* α-Sb₂Te₃: r²SCAN+rVV10 theoretical smallest direct gap 0.29 eV
* chalcopyrite-type CuPN₂: HSE06 theoretical smallest direct gap 3.66 eV
* GeSiTe3 (P-1): r²SCAN+D4 theoretical smallest direct gap 1.45 eV
* LaGaTe₂ (R-3m, No. 166): HSE06 theoretical smallest direct gap 1.90 eV, theoretical band gap with SOC 0.81 eV
* 1T-ZrS₂: optB86b-vdW theoretical smallest direct gap 1.49 eV
* Ga3SiCN3 (Pm): HSE06 theoretical smallest direct gap 3.82 eV, theoretical band gap with SOC 3.82 eV
* AgMg2InSe4 (Cm): r²SCAN+rVV10 theoretical smallest direct gap 0.60 eV
* Ba3Ti3O6(BO3)2 (P-62m): r2SCAN theoretical smallest direct gap 3.00 eV
* VB₂O₄ (C2/c, No. 15): HSE06 theoretical smallest direct gap 4.90 eV, crystallographic density Dx 4.07 g/cm^3, E_hull (compound itself excluded from the hull) -9 meV atom⁻¹
* BaSrTa₂O₇ (Cmcm, No. 63): HSE06 theoretical smallest direct gap 4.42 eV
* Bi₂P₄O₁₃ (C2/c, No. 15): HSE06 theoretical smallest direct gap 6.38 eV, theoretical band gap with SOC 5.33 eV, crystallographic density Dx 4.62 g/cm^3, E_hull (compound itself excluded from the hull) -15 meV atom⁻¹
* HgIn4P4S (R3m): HSE06 theoretical smallest direct gap 1.17 eV